Calculated properties

Formula	Space group	Theory	Bulk modulus B0 [GPa]
ordered Mg0.5Hg0.5Se	C2/m	r2SCAN+rVV10	34
ordered Hf0.25Zr0.75O2	P1	r2SCAN	210